compound; symmetry; case; functional; result
Ag2BaTe2; I4/mmm; -; HSE; calculated bandgap energy 1.5 eV
BC4Ni2Y3; I4mm; without spin polarization; r²SCAN; "ρ_calc 5.74 g/cc; cohesive energy of the solid 6.25 eV atom⁻¹; density of states at the Fermi level 0.217 per eV per atom"